Computed values

When triclinic ordered Sr2CuW0.4Mo0.6O6 (space group P-1) is calculated with DFT-r2SCAN, the magnetization M is 0.00 μB/atom.